[RPBE//r2SCAN+rVV10] hydroxylated α-cristobalite SiO₂(101) with 4.9 single silanols per nm², reaction Y-O-H* + Hf(NMe2)4 → Y-O-Hf(NMe2)3* + HNMe2 (next cycle's ligand exchange; following O-H* + YCp3 → O-Y(C5H5)2* + CpH and then O-Y(C5H5)2* + H2O → O-Y(C5H5)(OH)* + CpH and then O-Y(C5H5)(OH)* + H2O → O-Y(OH)2* + CpH; the grafted Y is bonded to three O and one OH of the surface), 1.63 nm² simulation cell (remark: not checked against measurements; a surface group had already gained or lost an atom, unlike in the equation; includes a rearrangement after desorption; other bonds change too; the reference surface relaxed to a lower form; the starting fragment isn't quite the equation's): desorption energy of the gaseous product = -1.27 eV
[rev-vdW-DF2//r2SCAN+rVV10] 2×1-reconstructed Si(100) with OH and H sharing each dimer and no alternation of the OH side along the row, reaction O-H* + O-Si(SiCl3)Cl2* → (O)2Si(SiCl3)Cl* + HCl (later ligand exchange; following O-H* + Si2Cl6 → O-Si(SiCl3)Cl2* + HCl; the grafted Si is bonded to one O of the surface; SiCl3 = trichlorosilyl), 1.18 nm² simulation cell (remark: not checked against measurements; includes a rearrangement after desorption; may be largely strain): desorption energy of the gaseous product = -0.25 eV